DFT results

Within derived from the filling of voids (a learned potential's choice of filling), monoclinic YNbO4 (P2/c, No. 13) (element: Li) is found to have a Li intercalation capacity of 106 mAh/g.
monoclinic V2O5 (P21/c, No. 14) (element: Li) was studied in r²SCAN, where its Li intercalation capacity equals 72 mAh/g.
Within derived from the filling of voids (a learned potential's choice of filling), V4O5 (I4/m) (element: Li) is found to have a Li intercalation capacity of 92 mAh/g.